According to HSE06 hybrid DFT, alpha-Li$_{3}$AlH$_{6}$ has a calculated E$_{g}$ of 4.70 eV.